BaCO3 in Ama2 (on the lattice of SrCO3) was studied in GGA-PBEsol (remark: doubtful: a control may not isolate what it is meant to, or may not be quite as described), where its theoretical lowest direct band-gap energy E_dir equals 4.395 eV.

Within HSE, ZnCd3Sb8 in P1 is found to have a theoretical density of 5.469 g/cm3, a mean nearest-neighbour distance of 2.760 Å, a unit cell dimension a of 6.135 Å, a b lattice parameter of 6.152 Å, a c of 11.08 Å and an avg. distance from Zn to its 4 NNs of 2.707 Å.

Within RS-DDH, ThOHBr in R-3m (on the lattice of ThOHCl) is found to have a theoretical E_gap of 4.8 eV.

Within mBEEF, Pt2MgGa in P4/mmm (remark: doubtful) is found to have an average band velocity magnitude at E_F of 8.469 10⁵ m/s.